Calculated properties

Compound & Space group & System & Theory & Remark & Result \\
\hline
amorphous InGaZnO$_4$ (a-InGaZnO$_4$) & - & O atom (neighbours Ga at 1.81 Å (which has 3 O), Zn at 2.06 Å (4 O), In at 2.19 Å (5 O); 2.81 Å from the defect) at an O vacancy (charge +1; the missing O was bonded to 1 In, 1 Ga and 2 Zn; nearest metals Ga at 1.8 Å, Zn at 2.1 Å, Zn at 2.1 Å, In at 2.7 Å and In at 3.2 Å) & HSE06 on r2SCAN geometries & not checked against measurements; a learned potential made the glass; this form is never the stable one in HSE06 & isotropic ¹⁷O hyperfine coupling -54.7 MHz; principal ¹⁷O hyperfine value (smallest in size) -38.0 MHz; principal ¹⁷O hyperfine value (middle in size) -39.1 MHz; principal ¹⁷O hyperfine value (largest in size) -86.9 MHz \\
amorphous SiO$_2$ with 4.1 OH per 100 Å² of surface & - & reaction O-H* + SiMe2(NMe2)2 → O-SiMe2(NMe2)* + HNMe2 (SiMe2(NMe2)2 = bis(dimethylamino)dimethylsilane), 1.45 nm² supercell & r2SCAN+rVV10 & one patch of a glass that a learned potential made; the slab has a lower form & length of the new Si-O bond in the product 1.66 Å \\
two-atom system of uncharged He and Hf in free space & - & lowest-energy electronic solution found, vs. two non-interacting atoms & scalar-relativistic r2SCAN & not checked against measurements; lacks spin-orbit coupling, which matters here & interaction energy (1.2 Å apart) 9.054 eV; interaction energy (1.3 Å apart) 5.813 eV; interaction energy (1.4 Å apart) 3.737 eV; interaction energy (1.5 Å apart) 2.427 eV; interaction energy (1.6 Å apart) 1.612 eV; interaction energy (1.8 Å apart) 0.802 eV \\
Co(CO)$_3$(NO) on the bare CoSi$_2$(111) surface, terminated by a complete Si-Co-Si trilayer & - & coverage 0.91 per nm², reacted: split into CoC2NO3 (on Co and Si) and CO (on Co), 1 Co-C bond opened & rev-vdW-DF2 & not checked against measurements; other products may be lower & reactive adsorption energy from the gas (negative if exothermic) -2.05 eV \\
wurtzite indium(III) nitride & P6$_3$mc, hexagonal & Sn replacing In, [defect] = 1×10²⁰ cm⁻³, q = +1, ignoring scattering from mobile carriers & r2SCAN + T-matrix and Boltzmann transport & this method missed its lab check on dopants that give free carriers & mean phonon-defect scattering rate from the mass change alone (0.5 THz) 2.3e-05 ns⁻¹; mean phonon-defect scattering rate from the mass change alone (1 THz) 0.00039 ns⁻¹; mean phonon-defect scattering rate from the mass change alone (1.5 THz) 0.0023 ns⁻¹; mean phonon-defect scattering rate from the mass change alone (2 THz) 0.0092 ns⁻¹; mean phonon-defect scattering rate from the mass change alone (3 THz) 0.10 ns⁻¹; mean phonon-defect scattering rate from the mass change alone (4 THz) 0.12 ns⁻¹ \\
gaseous Mo(iBu)Cl5 & - & - & PBE0-D3(BJ) & - & Mo-C distance (centre to ligand) 2.215 Å; shortest Mo-Cl distance (centre to ligand) 2.263 Å; longest Mo-Cl distance (centre to ligand) 2.385 Å; intrinsic atomic orbital charge on the central Mo 1.20 e; Bader charge on the central Mo 2.09 e \\
diffusion of the pair of substitutional Ge and a vacancy on Si sites along the Σ5 (210)[001] symmetric tilt grain boundary in diamond-cubic Si & - & charge 0 & HSE & not checked against measurements & segregation energy from the same defect in bulk Si (negative if bound) -2.02 eV \\
pristine Ir(111) & - & C atom (bonded to 3 H and C) of intact adsorbed (1,3-cyclohexadiene)(methylcyclopentadienyl)iridium, surface concentration Γ = 0.98 nm⁻² & RPBE ΔSCF on r2SCAN+rVV10 geometries & not checked against measurements; partly dissociated, with a bond stretched by over 18% & core-level C 1s binding-energy shift (relative to C bonded to 3 H and C in gaseous Ir(MeCp)(chd), after adding the adsorbate-free surface's work function) -0.56 eV \\